First-principles data

AgCsPo (P4/nmm), +3% (001) biaxial strain / PBEsol+D3(BJ)-ATM+SOC (remark: without LO-TO splitting) / top zone-centre optical mode 98 cm⁻¹
Hf2S3Se (Pm), -0.75% biaxial strain in the (100) plane / PET-MAD-S 1.6+D3(BJ) (machine-learned potential) (remark: without LO-TO splitting) / top zone-centre optical mode 323 cm⁻¹
ScLuGe2O7 (C2) / HSE06 (remark: without LO-TO splitting) / top zone-centre optical mode 964 cm⁻¹
Ta2BaSe6 (P-31m) / r2SCAN (remark: without LO-TO splitting) / top zone-centre optical mode 231 cm⁻¹
Ag2HgSnS2Te2 (Fmm2) / PET-OMAD-S (machine-learned potential) (remark: without LO-TO splitting) / top zone-centre optical mode 289 cm⁻¹
SnAuAg4 (C2), -3.6% uniaxial strain parallel to [001] / r2SCAN (remark: without LO-TO splitting) / top zone-centre optical mode 163 cm⁻¹
silicon(IV) bromide (I-42m), pressurized to 4 GPa / PET-OMAD-S+D3(BJ) (machine-learned potential) (remark: without LO-TO splitting) / top zone-centre optical mode 484 cm⁻¹
LiRh2Zr (P4/mmm), +2.4% shear, axes [110] and [001] / r2SCAN (remark: without LO-TO splitting) / top zone-centre optical mode 447 cm⁻¹